Simulation summary

Task: estimate the rigid-ion Morse (force field) result for CaBaZr2O6 (space group Amm2).
Answer: shear modulus (Hill average) 93.95 GPa, Young's modulus (Hill average) 233.2 GPa, energy relative to the P4/mmm structure -9.03 meV/atom, Poisson's ratio (Hill average) 0.241, longitudinal speed of sound in a polycrystal 7.201 km/s and transverse speed of sound in a polycrystal 4.205 km/s

Task: estimate the PBEsol result for Sn2Si3Ge5 (space group Cm) (+2.4% (100) biaxial strain).
Answer: lattice constant a 13.55 Å, lattice constant b 4.171 Å, lattice constant c 10.22 Å, density 4.577 g/cm³, mean distance to the nearest neighbour 2.478 Å and shortest distance from Si to its first shell of neighbours 2.425 Å

Task: estimate the PET-OMAD-S (machine-learned potential) result for Ta3Mo3ZnGe (space group R3) (+0.8% axial strain in the [0001] direction).
Answer: energy relative to the unstrained cell 0.627 meV/atom and uniaxial stress, positive in tension 1.631 GPa

Task: estimate the PET-OMAD-S (machine-learned potential) result for K4PBr (space group R-3m).
Answer: lowest optical phonon at the zone centre (negative if imaginary) 50.81 cm⁻¹

Task: estimate the PBE result for PtNiSi2 (space group Pmn21) (-0.75% axial strain in the [010] direction).
Answer: theoretical band gap 0.00 eV

Task: estimate the LDA result for HgZnSe2 (space group P3m1).
Answer: energy of formation -0.41 eV per atom

Q: What does WC give for a sheet of ZnAl2O4?
A: The density of states within about 0.2 eV of the Fermi level is 0.114 states/eV per atom.

Q: What does r2SCAN+rVV10 give for a free-standing 2D crystal of germanium monoselenide (under an in-plane biaxial strain of +0.75%)?
A: The theoretical smallest direct gap is 1.325 eV.

Q: What does revTPSS give for L12 Ni3Fe (space group Pm-3m)?
A: The theoretical band gap is 0.00 eV.

Task: estimate the PBEsol result for Ta4Nb2N3 (space group C2/m) (remark: doubtful: it includes the strain energy of another functional's geometry).
Answer: energy of formation -1.06 eV per atom

Task: estimate the PBEsol result for Sr2TiMnO6 (space group P4/mmm) (+1.2% uniaxial strain along [110]) (remark: not the ground state).
Answer: mean transverse strain -0.277 %

Q: What does PBEsol give for AgSn2AsBr2 (space group P-6m2) (on the lattice of KSn2AsBr2)?
A: The mean distance to the nearest neighbour is 2.982 Å and the mean distance from the Ag site to its 6 nearest neighbours is 2.999 Å.

Q: What does PW91 give for TiFe3O6 (space group R3) (remark: doubtful: it includes the strain energy of another functional's geometry)?
A: The energy of formation is -1.71 eV per atom.

Task: estimate the PBEsol result for caesium niobate (space group Amm2) (remark: doubtful: it relaxed to a cell whose proportions differ from the given one's by over 8%).
Answer: energy of formation -2.45 eV per atom

Q: What does PBEsol give for TaNb5N6 (space group P-6)?
A: The density of states within about 0.4 eV of the Fermi level is 0.139 states/eV per atom.

Q: What does SevenNet-l3i5 (machine-learned potential) give for LiMgAs (space group F-43m) (+1.5% uniaxial strain along [001])?
A: The energy relative to the unstrained cell is 0.938 meV/atom and the uniaxial stress, positive in tension is 1.009 GPa.

Q: What does PET-OMat-S (machine-learned potential) give for SnSiO4 (space group C2) (+2% uniaxial strain along [100], other dimensions held)?
A: The energy relative to the unstrained cell is 0.919 meV/atom and the uniaxial stress, positive in tension is 0.772 GPa.

Task: estimate the LDA result for CuIn2GeO6 (space group P-6m2) (-3% (11-20) biaxial strain).
Answer: strain normal to the (11-20) plane 5.647 %

Q: What does HSE06 give for a sheet of TiCl3 (remark: doubtful: this k-mesh is coarse for a metal)?
A: The ionization potential is 7.00 eV.

Task: estimate the PBE+D3(BJ) result for Al3B5N4P4 (space group Cm) (-4.5% axial strain in the [100] direction).
Answer: longest distance from Al to its first shell of neighbours 2.392 Å and mean transverse strain 0.832 %

Q: What does EAM (force field) give for L12 Pd3Au (space group Pm-3m) (remark: without LO-TO splitting)?
A: The top optical phonon is 190 cm⁻¹.

Q: What does BLYP give for Si7C3 (space group R3m) (+0.75% (0001) biaxial strain)?
A: The volume is 14.9 Å³ per atom.

Task: estimate the r²SCAN result for CaAl2SnO6 (space group R32).
Answer: volume 10.0 Å³ per atom

Q: What does r²SCAN give for Cs2RbTaSe8 (space group I-42m) (remark: without LO-TO splitting)?
A: The top optical phonon is 299 cm⁻¹.